The reaction PH3 → PH2* + H* (with the H going to the surface's O, opening one of the surface's Si-O bonds) on methylated amorphous SiO2 as a model for SiOCH, with 2.8 Si–CH3 nm⁻² and 1.4 OH nm⁻² (in-plane cell area 1.45 nm²) was studied in r2SCAN+rVV10 (remark: one patch of a glass that a learned potential made; the slab may have a lower form), where its Bader atomic charge of the Si atom taking part in the reaction, at the transition state equals 3.21 e, its Bader atomic charge of the O atom taking part in the reaction, at the transition state equals -1.56 e, its Bader atomic charge of the P atom taking part in the reaction, at the transition state equals 0.53 e and its Bader atomic charge of the H atom taking part in the reaction, at the transition state equals 0.54 e.